DFT results

* cubic AlN (F-43m): PBE+D3(BJ) electron band mass 0.37 mₑ
* K1 Na2 S3 (Amm2): GGA-PBE electron band mass 0.50 mₑ
* Sr2SbF (P4/mmm): RPBE electron band mass 0.17 mₑ
* Hf3S4Se2, sheet, +1.5% biaxial strain in its plane: GGA-PBEsol (remark: doubtful) electron band mass 0.44 mₑ
* ordered Ga0.8Al0.2N (R-3m): optB88-vdW electron band mass 0.25 mₑ
* YGaO3 (P63/mmc): TPSS electron band mass 0.35 mₑ
* ordered W0.5Mo0.5Te2 (P-6m2): r2SCAN+rVV10 electron band mass 0.48 mₑ
* Ba3 Hf1 O9 Ti2 (P4/mmm): GGA-PBEsol electron band mass 0.62 mₑ
* N2 Na1 Ta1 (R-3m): LDA+U electron band mass 0.34 mₑ
* Rb6ClBr5 (C2/m): r²SCAN electron band mass 0.34 mₑ
* Cd3Zn3S4Se2 (P3m1), -3% biaxial strain in the (0001) plane: GGA-PBE electron band mass 0.11 mₑ
* LiGaS2 (P3m1): GGA-PBE electron band mass 0.20 mₑ
* I4 La1 Li1 (Pmc2_1): LDA electron band mass 1.66 mₑ
* Br1 Cl1 Li6 O2 (P4/mmm), biaxially strained by +2% in the (001) plane, cell otherwise fixed: TPSS electron band mass 0.47 mₑ
* Na2 Se2 Zn1 (Ibam): LDA electron band mass 0.17 mₑ
* SbTiNbO6 (P-1), -1% biaxial strain in the (001) plane: GGA-PBEsol (remark: doubtful) electron band mass 2.16 mₑ
* ordered Mg0.5Zn0.5Se (Cm), [001] axis strained uniaxially by +1.2%: GGA-PBEsol electron band mass 0.14 mₑ
* Tl2MgZnH6 (Fm-3m), +0.8% biaxial strain in the (110) plane: LDA electron band mass 0.25 mₑ
* ordered Ga0.625Al0.375Se (P3m1), under biaxial strain of +1% in the (0001) plane: r2SCAN+D3(BJ) electron band mass 0.55 mₑ
* GeSi5N8 (I-4), +2% biaxial strain in the (110) plane: r²SCAN electron band mass 0.69 mₑ
* ordered Zr0.25Ti0.75O2 (P1), biaxially strained by +1% in the (001) plane, cell otherwise fixed: GGA-PBE electron band mass 0.81 mₑ
* Hf1 O6 Pb2 Ti1 (P4mm), under biaxial strain of +2% in the (001) plane: GGA-PBEsol (remark: doubtful) electron band mass 0.31 mₑ
* CdZnSn2O6 (R3): GLLB-SC electron band mass 0.23 mₑ
* Al3 As2 Sb1 (P3m1): GGA-PBE electron band mass 0.09 mₑ